Nb₂CrMn (Fm-3m); DFT (r2SCAN); near-Fermi-level density of states (DOS, window half-width ≈ 0.2 eV): 0.824 states/eV per atom; GH: 86.08 GPa; Young's modulus (Voigt–Reuss–Hill average): 229.1 GPa; elastic stiffness constant C11: 417.1 GPa; elastic stiffness constant C12: 129.6 GPa; elastic stiffness constant C44: 60.27 GPa
titanium nitride (P6₃/mmc), initialized in the wurtzite phase; DFT (LDA); near-Fermi-level density of states (DOS, window half-width ≈ 0.2 eV): 0.490 states/eV per atom; average Fermi velocity: 4.831 10⁵ m/s
In2BBi3 (Cm); hybrid DFT (HSE06); near-Fermi-level density of states (DOS, window half-width ≈ 0.2 eV): 0.415 states/eV per atom
CoCuPd₈ (Cmmm); DFT (r2SCAN); near-Fermi-level density of states (DOS, window half-width ≈ 0.2 eV): 1.076 states/eV per atom; spin polarization near EF: -58.14 %; largest atomic spin magnetic moment: 2.384 μB